Task: estimate the r2SCAN meta-GGA result for Fe₂NiPd (I4/mmm).
Answer: electronic density of states at the Fermi level N(EF) 0.62 per eV per atom

Q: What does r2SCAN meta-GGA give for Mg₂Pd₃Ag (Cmmm)?
A: The electronic density of states at the Fermi level N(EF) is 0.24 per eV per atom.

Task: estimate the r2SCAN meta-GGA result for Ca2Ni3Ga (P63/mmc).
Answer: electronic density of states at the Fermi level N(EF) 0.60 per eV per atom

Task: estimate the r2SCAN meta-GGA result for Ba₂CuAl₇ (P4̄m2).
Answer: electronic density of states at the Fermi level N(EF) 0.34 per eV per atom

Q: What does r2SCAN meta-GGA give for Au₂Al₂Bi (I4/mmm)?
A: The electronic density of states at the Fermi level N(EF) is 0.32 per eV per atom.

Q: What does r2SCAN meta-GGA give for Fe₄RuRh₁₅ (P4/mmm)?
A: The electronic density of states at the Fermi level N(EF) is 0.85 per eV per atom.

Task: estimate the r2SCAN meta-GGA result for Cs₄Ag₃CaF₁₂ (Im3̄m).
Answer: electronic density of states at the Fermi level N(EF) 0.13 per eV per atom

Q: What does r2SCAN meta-GGA give for La₂AgZn₂ (C2/m)?
A: The electronic density of states at the Fermi level N(EF) is 0.68 per eV per atom.

Task: estimate the r2SCAN meta-GGA result for HfSiP (P4/nmm).
Answer: electronic density of states at the Fermi level N(EF) 0.29 per eV per atom

Q: What does r2SCAN meta-GGA give for Ba₂Ni₅Ge₃ (Ibam)?
A: The electronic density of states at the Fermi level N(EF) is 0.66 per eV per atom.

Task: estimate the r2SCAN meta-GGA result for VCoRuIr (Pmmm).
Answer: electronic density of states at the Fermi level N(EF) 0.88 per eV per atom

Q: What does r2SCAN meta-GGA give for Ni₂RuS₄ (Imma)?
A: The electronic density of states at the Fermi level N(EF) is 0.53 per eV per atom.

Q: What does r2SCAN+U give for SrLaMnTiO₆ (P2/c)?
A: The electronic density of states at the Fermi level N(EF) is 0.053 per eV per atom.

Q: What does r2SCAN meta-GGA give for Ca3Rh (Pnma)?
A: The electronic density of states at the Fermi level N(EF) is 0.53 per eV per atom.

Q: What does r2SCAN meta-GGA give for Sr₅Au₂In (I4/mcm)?
A: The electronic density of states at the Fermi level N(EF) is 0.62 per eV per atom.

Q: What does r2SCAN+rVV10 give for Sr₂Eu₂P₂O (I4/mmm)?
A: The electronic density of states at the Fermi level N(EF) is 0.084 per eV per atom.

Task: estimate the r2SCAN meta-GGA result for Ag₂Au₂Al (Cmc2₁).
Answer: electronic density of states at the Fermi level N(EF) 0.28 per eV per atom

Task: estimate the r2SCAN meta-GGA result for BaIrZn₂Ga (P4/mmm).
Answer: electronic density of states at the Fermi level N(EF) 0.28 per eV per atom

Q: What does r2SCAN meta-GGA give for Li₃Ga₂ (R3̄m)?
A: The electronic density of states at the Fermi level N(EF) is 0.18 per eV per atom.

Task: estimate the r2SCAN meta-GGA result for ScMgIr (I4mm).
Answer: electronic density of states at the Fermi level N(EF) 0.067 per eV per atom

Task: estimate the r2SCAN+rVV10 result for Ba₃Ge₂N₂ (P2₁/m).
Answer: electronic density of states at the Fermi level N(EF) 0.20 per eV per atom

Task: estimate the r2SCAN meta-GGA result for La₆Pt₁₃Al₄ (Im3̄m).
Answer: electronic density of states at the Fermi level N(EF) 0.36 per eV per atom

Q: What does r2SCAN meta-GGA give for SrBiO₃ (R3̄c)?
A: The electronic density of states at the Fermi level N(EF) is 0.18 per eV per atom.

Task: estimate the r2SCAN meta-GGA result for Sc4AuGeC (Cmcm).
Answer: electronic density of states at the Fermi level N(EF) 0.44 per eV per atom

Q: What does r2SCAN meta-GGA give for Ti₆IrPd₅ (Immm)?
A: The electronic density of states at the Fermi level N(EF) is 0.75 per eV per atom.

Q: What does r2SCAN meta-GGA give for Co₄Ga (P1̄)?
A: The electronic density of states at the Fermi level N(EF) is 0.69 per eV per atom.

Q: What does r2SCAN meta-GGA give for Sr3Ni3Si7 (Amm2)?
A: The electronic density of states at the Fermi level N(EF) is 0.34 per eV per atom.

Q: What does r2SCAN meta-GGA give for Y₄GeN₃ (P6₃/mmc)?
A: The electronic density of states at the Fermi level N(EF) is 0.14 per eV per atom.

Q: What does r2SCAN meta-GGA give for SnTa₃Se₆ (P6₃/mcm)?
A: The electronic density of states at the Fermi level N(EF) is 0.30 per eV per atom.

Task: estimate the r2SCAN meta-GGA result for Sc3Pt4Sn4 (Immm).
Answer: electronic density of states at the Fermi level N(EF) 0.41 per eV per atom

Q: What does r2SCAN meta-GGA give for La₃Zn₂Al₇ (R3̄m)?
A: The electronic density of states at the Fermi level N(EF) is 0.27 per eV per atom.

Task: estimate the r2SCAN+rVV10 result for In₂SnAs₃ (Imm2).
Answer: electronic density of states at the Fermi level N(EF) 0.20 per eV per atom